At the r2SCAN+rVV10 level, Hf atom occupying the N lattice site of a freestanding h-BN single layer (remark: the conduction band edge is a weakly bound state; such values missed their lab check) shows an E<sub>c</sub> − ε(+2/+1) of 6.76 eV. At the r2SCAN level, interstitial H in amorphous Sn-Zn oxide (Sn:Zn = 1:2) (154-atom sample no. 2) (remark: a learned potential made the glass; not checked against measurements; the RPA puts such levels lower in energy; corrected for the glass's own relaxation) shows a thermodynamic transition level (+1/-1) below E<sub>C</sub> (most favorable site per charge state, only hydride configurations at q = -1) of -0.83 eV and a trap depth below E<sub>C</sub> of the (+1/-1) level, with the energetically preferred site taken for each charge of -0.46 eV. At the r2SCAN level, the chlorine-on-oxygen substitutional defect in amorphous indium-gallium-zinc oxide (In:Ga:Zn molar ratio of 5:1:6) (oxygen position formerly bound to one gallium (1.82 Å) and two indium atoms (2.13, 2.19 Å)) (remark: a learned potential made the glass; not checked against measurements; one site in one model; the ion has left its site, so it's more like an interstitial near a neutral vacancy; in a larger cell the conduction band may take its electrons; includes a lasting rearrangement of the glass) shows an E<sub>c</sub> − ε(+1/−1) of -1.36 eV. According to DD-PBE0, an O vacancy holding two H in amorphous Ga-Zn oxide (Ga:Zn = 1:5) (mean over sites) (remark: a learned potential made the glass; not checked against measurements) has an E<sub>c</sub> − ε(+2/0) of 0.47 eV and a depth of the ε(+2/0) transition level below the CBM, after any downhill hop at each charge of 0.49 eV. At the HISS level, fluorine incorporated in place of oxygen in an amorphous Ga-Zn-O network (Ga-to-Zn ratio of 5 to 1) (at an O position whose bonds measured 1.84 and 1.86 Å to Ga and 2.03 Å to Zn before the defect was introduced) (remark: a learned potential made the glass; not checked against measurements; one site in one model; one of its charges may have a lower form; the ion has left its site, so it's more like an interstitial near a neutral vacancy; it settled at another place or with other bonds) shows an E<sub>c</sub> − ε(+1/−1) of 0.45 eV. According to HSE06, a hydrogen-on-oxygen substitution in α-NbO<sub>2</sub> (16f position, CN = 3 (Nb), average neighbour distance 2.04 Å) (remark: a lower state may be missing; may be too shallow; a charge may not be stable; this method missed its lab check) has an E<sub>c</sub> − ε(0/−1) of 0.15 eV. According to HSE06 (relaxed in HSE06), fluorine incorporated in place of oxygen in an amorphous In-Zn-O network (In-to-Zn ratio of 1 to 2) (O site originally coordinated by two Zn at 1.96 and 2.03 Å and two In at 2.06 and 2.46 Å) (remark: a learned potential made the glass; not checked against measurements; one site in one model; one of its charges may have a lower form) has an E<sub>c</sub> − ε(+1/−1) of -0.88 eV. At the r2SCAN level, the fluorine-on-oxygen substitutional defect in amorphous indium-gallium-zinc oxide (In:Ga:Zn molar ratio of 2:3:1) (O site originally coordinated by two Ga at 1.86 and 2.06 Å and two In at 2.20 and 2.23 Å) (remark: a learned potential made the glass; not checked against measurements; one site in one model; one of its charges may have a lower form; in a larger cell the conduction band may take its electrons; includes a lasting rearrangement of the glass) shows an E<sub>c</sub> − ε(+1/−1) of -0.81 eV. According to HSE06, interstitial oxygen in low-density amorphous InGaZnO<sub>4</sub> (5.53 g/cm³) (site hosting a peroxide anion at net defect charge 0, cation–O distances 1.94 Å (Ga) and 2.19 Å (In) for one atom, 2.02 Å (Ga) and 2.14 Å (In) for the other) (remark: a learned potential made the glass; not checked against measurements, and a related check on crystals missed; a single hole may be bound too weakly; one site in one model) has an E<sub>c</sub> − ε(0/−1) of 0.59 eV, an E<sub>c</sub> − ε(−1/−2) of 1.66 eV, an ε(0/−1) − E<sub>v</sub> of 1.81 eV and an ε(−1/−2) − E<sub>v</sub> of 0.74 eV. At the r2SCAN level, hydrogen interstitial defect in amorphous In-Sn-Zn oxide of metal composition In:Sn:Zn = 4:1:1 (simulation cell of 150 atoms, sample ID 1) (remark: a learned potential made the glass; not checked against measurements; the RPA puts such levels lower in energy) shows a thermodynamic transition level (+1/-1) below E<sub>C</sub> (most favorable site per charge state, only hydride configurations at q = -1) of -1.33 eV. According to DD-PBE0, oxygen interstitial defect in amorphous In-Ga-Zn oxide of metal composition In:Ga:Zn = 2:1:2 (at a site where it rests at charge 0 as a peroxide ion, with O bonded to Ga at 1.97 Å, In at 2.24 Å, and O bonded to Zn at 1.98 Å, Zn at 2.00 Å, Zn at 2.43 Å) (remark: a learned potential made the glass; not checked against measurements, and a related check on crystals missed; a single hole may be bound too weakly; one site in one model; includes a lasting rearrangement of the glass) has an E<sub>c</sub> − ε(0/−1) of 0.75 eV and an ε(0/−1) − E<sub>v</sub> of 2.32 eV. At the HSE06 (relaxed in HSE06) level, hydrogen interstitial defect in amorphous In-Ga-Sn oxide of metal composition In:Ga:Sn = 4:1:1 (simulation cell of 155 atoms, sample ID 5) (remark: a learned potential made the glass; not checked against measurements; the RPA puts such levels lower in energy) shows a thermodynamic transition level (+1/-1) below E<sub>C</sub> (most favorable site per charge state, only hydride configurations at q = -1) of -1.41 eV and a trap depth below E<sub>C</sub> of the (+1/-1) level, with the energetically preferred site taken for each charge of -1.10 eV.